[r2SCAN] Au4In2Sb [R-3m]: cell parameter a = 3.747 Å, length of lattice vector c = 38.28 Å, ρ = 12.19 g/cc, average nearest-neighbor distance = 2.820 Å, minimum nearest-neighbour distance = 2.797 Å
[r2SCAN] Ce2S3O [Pn-3m] (remark: doubtful: the cell and its end members may not have kept one structure): formation energy referenced to the Fm-3m phases of CeO₂ and CeS₂ = 319 meV/atom
[PBEsol] rhombohedral Sc₄NiCu₂Ga(11-20) slab [R-3m, no. 166], 11.4 Å thick: electron work function = 3.65 eV
[r2SCAN] tetragonal Ca₄YIn₅(110) slab [P4/mmm, no. 123], 10.7 Å thick: electron work function = 3.36 eV
[PBEsol+D3] inverse perovskite Sr₃GeO(001) slab [Pnma, no. 62], 7.1 Å thick: conduction band minimum below the vacuum level = 0.33 eV
[PBEsol] monoclinic Sr₂ZrTiO₆ [C2/m, no. 12], neutral V_Sr defect, 30 atoms per supercell (remark: doubtful: the moment doesn't fit the electron count, so bands are partly filled on this k-mesh): M_tot per cell = 1.585 μ_B, max. atomic spin moment ms = 0.174 μ_B
[r2SCAN] orthorhombic NaLiAg₄Cl₆ [Cmmm, no. 65]: calculated band gap Eg = 1.88 eV
[PBEsol] CaMg2Cu2 [I4/mmm]: bulk modulus B0 = 52 GPa
[HISS] Ir5In2Sn5 [I4mm] (remark: doubtful: the average over energy may be far from the value at the Fermi level itself, and can even change the other way): DOS within ~0.4 eV of EF = 0.313 states/eV per atom
[r2SCAN+rVV10] orthorhombic CdHg₂S₃(100) slab [Imm2, no. 44], 12.4 Å thick: surface energy σ = 0.43 J/m2
[HISS] orthorhombic Ti₄N₃ [Cmmm, no. 65], W_Ti defect (5-fold site), 1 of 16 replaced: DOS within ~0.4 eV of EF = 0.333 states/eV per atom
[SOGGA] monoclinic WInO₄ [C2/m, no. 12]: average volume per atom = 11.9 Å³ per atom
[HSE06] beta-copper(II) orthovanadate, Li_Cu defect (site 2 of 2), 1 of 6 replaced (remark: not the ground state; doubtful): calculated largest energy gap near the Fermi level = 1.342 eV; vs measured: undoped Cu3V2O8 (phase not stated): band gap = 2.28 eV (hydrothermal synthesis with PVP)
[PBEsol] orthorhombic HgZnS₂ [Pmn2₁, no. 31]: effective mass of electrons = 0.07 m₀
[r2SCAN] monoclinic TlAlI₄ [P2₁/c, no. 14], neutral Heᵢ defect, 24-atom cell, chemical potentials of the pure elements: E_f = 0.10 eV
[HSE06] orthorhombic In₄GaAl₃Sb₈ [Fmm2, no. 42], neutral In_Al defect (site 1 of 2), 32-atom cell, chemical potentials of the pure elements (remark: doubtful: it includes the strain energy of another functional's geometry): E_f = 0.10 eV